Calculated properties

| Compound | Case | Functional | Remark | Result |
|---|---|---|---|---|
| Tl in place of Ge or Si at the interface of Ge on Si0.25Ge0.75(001) | 1.59×10¹⁴ per cm² | HSE06 | the alloy is an ordered stand-in | relative energy (Si site in bulk-like Si0.25Ge0.75 vs. main interface site) 0.09 eV; total energy with the impurity replacing Ge in the first atomic layer of Ge minus that with it at the main interface site 0.02 eV; energy at the substitutional site in the second Ge atomic layer relative to the main interface site 0.00 eV; energy change on moving the impurity from the main interface site to a substitutional site in the germanium interior -0.01 eV |
| N in place of Si at the interface of MoSi2(001) on Si(110) | 1.59×10¹⁴ per cm² | r2SCAN | another sort of site lies lower; the contact is strongly strained; a lone dopant may differ; an idealized interface; this method failed its lab check | interstitial energy in the silicon interior with respect to the main interface site 1.59 eV; energy change on moving the impurity from the main interface site to a substitutional site in the silicon interior 1.83 eV; energy on the substitutional site in the fifth atomic layer of Si relative to the main interface site 1.78 eV; energy at the substitutional site in the second Si atomic layer relative to the main interface site 0.00 eV; total energy with the impurity replacing Si in the first atomic layer of Si minus that with it at the main interface site 0.22 eV; interfacial interstitial energy relative to the main interface site -0.65 eV |